Simulation summary

tetragonal Fe-Rh compound FeRh7 (space group I4/mmm, No. 139) / PBEsol+SOC / total magnetic moment per atom: 0.35 μ_B/atom
orthorhombic titanium cadmium bismuth arsenide Ti15Cd6Bi2As (space group Fmmm, No. 69) / PET-MAD-S 1.6 (machine-learned potential) (remark: without LO-TO splitting) / highest Γ-point phonon frequency: 265 1/cm